r²SCAN predicts that MnSnAl (#131) (remark: doubtful) has an elastic constant C44 of 50.77 GPa, an isotropic Poisson ratio (VRH) of 0.236, a polycrystalline P-wave velocity of 4.884 km/s, a transverse elastic wave velocity in the polycrystal of 2.872 km/s and an elastic Debye temperature θ_D of 355.7 K.
MACE-MPA-0 (machine-learned potential) predicts that Sc6YInO12 (#148) has an elastic constant C44 of 72.63 GPa, an isotropic Poisson ratio (VRH) of 0.309, a polycrystalline P-wave velocity of 7.681 km/s, a transverse elastic wave velocity in the polycrystal of 4.035 km/s and an elastic Debye temperature θ_D of 573.7 K.
PET-MAD-S 1.6 (machine-learned potential) gives PdGa2 (#140) an elastic constant C44 of 33.42 GPa, an isotropic Poisson ratio (VRH) of 0.388, a polycrystalline P-wave velocity of 4.022 km/s, a transverse elastic wave velocity in the polycrystal of 1.723 km/s and an elastic Debye temperature θ_D of 229.4 K.
MACE-MPA-0+D3(BJ) (machine-learned potential) predicts that ordered Ba0.5Sr0.5TeO4 (#148) has an elastic constant C44 of 32.93 GPa, an isotropic Poisson ratio (VRH) of 0.323, a polycrystalline P-wave velocity of 3.752 km/s, a transverse elastic wave velocity in the polycrystal of 1.918 km/s and an elastic Debye temperature θ_D of 248.1 K.
MACE-MPA-0 (machine-learned potential) predicts that BaFe2Si2N (#139) has an elastic constant C44 of 45.83 GPa, an isotropic Poisson ratio (VRH) of 0.297, a polycrystalline P-wave velocity of 5.201 km/s, a transverse elastic wave velocity in the polycrystal of 2.795 km/s and an elastic Debye temperature θ_D of 368.7 K.
SevenNet-0 (machine-learned potential) predicts that TaAuZn4 (P6/mmm) has an elastic constant C44 of 14.75 GPa, an isotropic Poisson ratio (VRH) of 0.413, a polycrystalline P-wave velocity of 3.950 km/s, a transverse elastic wave velocity in the polycrystal of 1.519 km/s and an elastic Debye temperature θ_D of 205.6 K.
GGA-PBEsol gives BeGeSb2 (#122) an elastic constant C44 of 44.68 GPa, an isotropic Poisson ratio (VRH) of 0.238, a polycrystalline P-wave velocity of 4.448 km/s, a transverse elastic wave velocity in the polycrystal of 2.608 km/s and an elastic Debye temperature θ_D of 294.3 K.
PET-OMat-S (machine-learned potential) gives HfNbAg (#129) an elastic constant C44 of 49.82 GPa, an isotropic Poisson ratio (VRH) of 0.333, a polycrystalline P-wave velocity of 4.123 km/s, a transverse elastic wave velocity in the polycrystal of 2.065 km/s and an elastic Debye temperature θ_D of 257.7 K.
MACE-MPA-0 (machine-learned potential) predicts that Sr4SnTe5 (#166) has an elastic constant C44 of 28.97 GPa, an isotropic Poisson ratio (VRH) of 0.249, a polycrystalline P-wave velocity of 3.593 km/s, a transverse elastic wave velocity in the polycrystal of 2.076 km/s and an elastic Debye temperature θ_D of 205.7 K.
PET-OMat-S (machine-learned potential) gives LuAgSeTe (#166) an elastic constant C44 of 25.01 GPa, an isotropic Poisson ratio (VRH) of 0.369, a polycrystalline P-wave velocity of 3.161 km/s, a transverse elastic wave velocity in the polycrystal of 1.442 km/s and an elastic Debye temperature θ_D of 162.1 K.
PET-OMAD-S (machine-learned potential) gives Ga7AlSb8 (R3m) an elastic constant C44 of 23.06 GPa, an isotropic Poisson ratio (VRH) of 0.270, a Vickers hardness (empirical model) of 3.952 GPa, a polycrystalline P-wave velocity of 3.920 km/s, a transverse elastic wave velocity in the polycrystal of 2.200 km/s and an elastic Debye temperature θ_D of 238.4 K.
PET-OMAD-S (machine-learned potential) gives ordered In0.5Al0.5P0.25Sb0.75 (#156) an elastic constant C44 of 20.16 GPa, an isotropic Poisson ratio (VRH) of 0.309, a Vickers hardness (empirical model) of 3.315 GPa, a polycrystalline P-wave velocity of 4.058 km/s, a transverse elastic wave velocity in the polycrystal of 2.134 km/s and an elastic Debye temperature θ_D of 230.5 K.